monoclinic PbSnSSe in P2/m, -1% axial strain in the [100] direction by r²SCAN => lowest q = 0 optical phonon frequency ν_opt (minus sign if imaginary) -83.49 cm^-1
rhombohedral Sc2SbSe in R3m by PET-MAD-S 1.6 (machine-learned potential) => bulk elastic modulus 73 GPa
GaTeS in Cmcm, at 4.5 GPa by rMGGAC => DOS near E_F (about ±0.2 eV) 0.243 states/eV per atom
monoclinic SrPb5Te6 in C2/m, +1.5% isotropic strain within the (010) plane by PBEsol (remark: doubtful) => ⟨ε_∞⟩ 20.51, orientationally averaged refractive index in the long-wavelength limit 4.529
trigonal SrZn2As2 in P-3m1 by SG4 => volume 21.8 Å³/atom
cubic ZnCo2Ga in Fm-3m by TPSS => DOS near E_F (about ±0.2 eV) 0.492 states/eV per atom, Fermi-surface average of v_F 4.236 10⁵ m/s
orthorhombic InAl2PAs2 in Imm2 by MACE-MPA-0 (machine-learned potential) => volume 24.3 Å³/atom
L12 Ni3Sn in Pm-3m, +1.6% uniaxial strain along [001], other dimensions held by WC => DOS near E_F (about ±0.2 eV) 0.707 states/eV per atom, Fermi-surface average of v_F 1.444 10⁵ m/s
tetragonal RuIr in P4/nmm, in the RuNi lattice by r²SCAN => (ρλ)_ab 3.466 10⁻¹⁶ Ω m², ρλ along the c-axis 4.666 10⁻¹⁶ Ω m²
3R beta-CuCNS, +2% axial strain in the [11-20] direction by r²SCAN => ε(0) 5.3
orthorhombic Nb3B4 in Immm by PBEsol => lowest q = 0 optical phonon frequency ν_opt (minus sign if imaginary) 199.8 cm^-1
cubic MgHfPt2 in Fm-3m by SCAN+rVV10 => DOS near E_F (about ±0.2 eV) 0.419 states/eV per atom, Fermi-surface average of v_F 8.820 10⁵ m/s